Calculated properties

| Compound | Space group | Functional | Cohesive energy per atom [eV per atom] | measured |
|---|---|---|---|---|
| defect chalcopyrite HgGa₂Se₄ | - | DFT (r2SCAN) | 2.93 | - |
| Tl₂O | #166 | DFT (r2SCAN) | 3.00 | cohesive energy 2.69 eV per atom (heats of formation) |